Simulation summary

hydroxylated (-111) surface of monoclinic HfO2 with terminal and bridging OH coverages of 2.3 and 2.3 nm⁻², respectively, reaction O-H* + Ru(EtCp)2 → O-Ru(EtCp)* + EtCpH (Ru(EtCp)2 = bis(ethylcyclopentadienyl)ruthenium) at a full inhibitor layer of (dimethylamino)trimethylsilane (bound by SiMe3(NMe2) + H* → SiC3H9* + C2H7N; 3.1 per nm²), cell footprint 1.31 nm², gas pressure set to 10 Pa by transition-state theory on rev-vdW-DF2//r2SCAN+rVV10 (remark: not checked against measurements; crowded by its periodic images; from a constrained structure, not a true saddle; the final products' energy is unknown; with estimated vibrations) -> log10 of the net turnover frequency in s⁻¹ at 150 °C, neglecting competing reactions -69.3, log10 of the net turnover frequency in s⁻¹ at 250 °C, neglecting competing reactions -56.3, log10 of the net turnover frequency in s⁻¹ at 350 °C, neglecting competing reactions -47.4
clean TiN(100) surface, trimethylindium adsorbed on a full inhibitor layer of aniline (bound by aniline → C6H6N* + ½ H2; 4.5 per nm²), less one molecule per cell,, 1.78 nm² supercell by transition-state theory on rev-vdW-DF2//r2SCAN+rVV10 (remark: not checked against measurements; with estimated vibrations) -> activation energy of non-dissociative desorption at 250 °C (Arrhenius) 0.78 eV, decadic logarithm of the molecular desorption rate constant in s⁻¹ at 150 °C 9.0, decadic logarithm of the molecular desorption rate constant in s⁻¹ at 250 °C 10.8, decadic logarithm of the molecular desorption rate constant in s⁻¹ at 350 °C 12.0
bare cubic TaN(100), distorted, reaction Ru(chd)(CO)3 → Ru(chd)(CO)2* + CO* (Ru(chd)(CO)3 = tricarbonyl(1,3-cyclohexadiene)ruthenium), 1.54 nm² cell by r2SCAN+rVV10 (remark: a structure isn't fully relaxed; the ideal slab's distortion is peculiar to this cell; the saddle may be that of another motion) -> Bader charge of the reacting Ta atom at the transition state 1.90 e, Bader charge of the reacting Ru atom at the transition state 0.66 e, Bader charge of the reacting C atom at the transition state 0.48 e
amorphous WO3 with 4.1 OH per nm² (a model of tungsten's native oxide), carrying the product of MoO2(acac)2 → MoO2(acac)* + acac*, reaction MoO2(acac)* + H2 → (MoO2(acac)·H2)* (with its H-H bond parted), 1.46 nm² cell by r2SCAN+rVV10 (remark: one patch of a glass that a learned potential made; the precursor's own reaction is doubtful) -> H-O distance at the transition state (a bond that the reaction forms, shorter of two) 1.27 Å, H-O distance at the transition state (a bond that the reaction forms, longer of two) 1.31 Å, interatomic H–H distance at the TS for a bond that breaks 1.03 Å, lower bound on the imaginary frequency of the transition state 1586 cm^-1
W (110), bare, reaction [C4H9S]* + AlMe3 → Me* + [C4H9S]AlMe2* (AlMe3 = trimethylaluminium) at a full inhibitor layer of butanethiol (bound by BuSH → C4H9S* + ½ H2; 6.1 per nm²), less one molecule per cell,, 1.48 nm² supercell by optB88-vdW//r2SCAN+rVV10 (remark: not checked against measurements; the reference layer relaxed to a lower form) -> E(adsorbed products) − E(separated reactants) -0.27 eV
a-Al2O3 surface covered with fluorine at 7.2 atoms/nm², reaction F* + MoCl5 → Cl* + MoFCl4 at a full inhibitor layer of aniline (bound by aniline → aniline*; 0.9 per nm²), cell footprint 1.11 nm², gas pressure set to 10 Pa by transition-state theory on r2SCAN+rVV10 (remark: not checked against measurements; from a constrained structure, not a true saddle; one patch of a glass that a learned potential made; the products lie above the transition state; the slab has a lower form; with estimated vibrations) -> Arrhenius E_a of the reaction from the adsorbed state at 400 °C 0.68 eV, lg(A/s⁻¹) for the forward reaction of the adsorbed reactant, T = 400 °C 13.2, log10 of the surface reaction rate constant relative to the adsorbed state, k in s⁻¹, T = 400 °C 8.1, lg of the reactive collision probability at the surface at 400 °C -3.2
Ru (0001), bare, reaction Co(CO)3(NO) → Co(CO)2(NO)* + CO* at a full inhibitor layer of (dimethylamino)trimethylsilane (bound by SiMe3(NMe2) → SiC5H14N* + ½ H2; 1.9 per nm²), 1.57 nm² supercell by optB88-vdW//r2SCAN+rVV10 (remark: not checked against measurements; the inhibitors move aside, over an unknown barrier; the top may be a constrained point on the way into the layer) -> transition-state level, with the zero of energy at the separated reactants -0.02 eV, change in transition-state energy due to the inhibitor (inhibited − uninhibited, most favorable site on each) 3.26 eV
amorphous Si3N4 with 4.3 NH2 and 4.3 NH per nm², carrying the product of N-H* + Ru(EtCp)(NC4H4) → N-Ru(EtCp)* + pyrrole, reaction Ru(EtCp)* + H2 → RuH(EtCp)* + H* (with that H on an atom that held the fragment), cell footprint 1.16 nm², gas pressure set to 10 Pa by transition-state theory on optB88-vdW//r2SCAN+rVV10 (remark: not checked against measurements; a higher saddle may lie on the way; a lower path may exist; its edge-sharing tetrahedra may be unusually reactive; one patch of a glass that a learned potential made; the precursor's own reaction is doubtful; the product can fall back, so it assumes a further step that takes 1 s; the slab has a lower form) -> log10 of the net turnover frequency in s⁻¹ at 150 °C, neglecting competing reactions -11.4, log10 of the net turnover frequency in s⁻¹ at 250 °C, neglecting competing reactions -11.3, log10 of the net turnover frequency in s⁻¹ at 350 °C, neglecting competing reactions -11.2, log10 of the net turnover frequency in s⁻¹ at 450 °C, neglecting competing reactions -11.2
Cu (111), bare, HfCl4 adsorbed on a full inhibitor layer of pinacolborane (bound by HBpin → BC6H12O2* + ½ H2; 2.7 per nm²), cell footprint 1.48 nm², gas pressure set to 10 Pa by transition-state theory on optB88-vdW//r2SCAN+rVV10 (remark: not checked against measurements; with estimated vibrations) -> log10 of the equilibrium site occupancy (fraction of sites) by the intact molecule at 250 °C, neglecting reactions -9.1
amorphous SiO2 film surface with an areal OH density of 4.1/nm², reaction O-H* + Si(NCO)4 → O-Si(NCO)3* + HNCO at a full inhibitor layer of (dimethylamino)trimethylsilane (bound by SiMe3(NMe2) + H* → SiC3H9* + C2H7N; 2.8 per nm²), less one molecule per cell,, cell footprint 1.45 nm², gas pressure set to 10 Pa by transition-state theory on optB88-vdW//r2SCAN+rVV10 (remark: not checked against measurements; one patch of a glass that a learned potential made; the slab has a lower form; with estimated vibrations) -> log10 of the net turnover frequency in s⁻¹ at 150 °C, neglecting competing reactions -8.6, log10 of the net turnover frequency in s⁻¹ at 250 °C, neglecting competing reactions -7.5, log10 of the net turnover frequency in s⁻¹ at 350 °C, neglecting competing reactions -6.7
wurtzite ZnO(0001) surface hydroxylated with 5.6 OH/nm² at bridging sites, reaction O-H* + Ru(EtCp)2 → O-Ru(EtCp)* + EtCpH (Ru(EtCp)2 = bis(ethylcyclopentadienyl)ruthenium), cell footprint 1.08 nm², gas pressure set to 10 Pa by transition-state theory on HSE06-D3(BJ)//r2SCAN+rVV10 (remark: not checked against measurements; the polar slab has an unscreened field) -> E_a,des of the gaseous product at 250 °C (Arrhenius) 0.92 eV, 250 °C desorption rate constant of the gaseous product, as log10(k/s⁻¹) 9.8
amorphous MoO3 with 4.1 OH per nm² (a model of molybdenum's native oxide), carrying the product of O-H* + Ru(C6H6)(chd) → O-Ru(C6H6)(chd·H)*, reaction Ru(C6H6)(chd·H)* + H2 → RuH(C6H6)* + chd·H2, 1.46 nm² supercell by optB88-vdW//r2SCAN+rVV10 (remark: not checked against measurements; a lower path may exist; one patch of a glass that a learned potential made; the precursor's own reaction is doubtful) -> activation barrier from the adsorbed state 1.67 eV, transition-state level, with the zero of energy at the separated reactants 1.51 eV
Mo (110), bare, reaction [C7H15F3NSi]* + MoCl5 → Cl* + [C7H15F3NSi]MoCl4* at a full inhibitor layer of (dimethylamino)dimethyl(3,3,3-trifluoropropyl)silane (bound by SiMe2(C2H4CF3)(NMe2) → SiC7H15NF3* + ½ H2; 2.0 per nm²), 1.54 nm² supercell by rev-vdW-DF2//r2SCAN+rVV10 (remark: not checked against measurements; the top may be a constrained point on the way into the layer) -> transition-state level, with the zero of energy at the separated reactants -1.07 eV
Si(100)-(2×1), with one OH and one H on each dimer, and every OH on the same side of the row, reaction Ru(dmbd)(CO)3 → Ru(dmbd)(CO)2* + CO (Ru(dmbd)(CO)3 = tricarbonyl(2,3-dimethylbutadiene)ruthenium), 1.18 nm² cell by r2SCAN+rVV10 (remark: this method missed its lab check on barriers) -> activation barrier from the adsorbed state 1.72 eV, transition-state level, with the zero of energy at the separated reactants 1.01 eV
amorphous Ta2O5 at an OH density of 4.7 per nm² with adsorbed Mo(cht)(CO)2*, formed by loss of CO from Mo(cht)(CO)3, H2 adsorbed, cell footprint 1.27 nm², gas pressure set to 10 Pa by transition-state theory on optB88-vdW//r2SCAN+rVV10 (remark: not checked against measurements; one patch of a glass that a learned potential made; the slab has a lower form) -> log10 of the equilibrium site occupancy (fraction of sites) by the intact molecule at 250 °C, neglecting reactions -8.5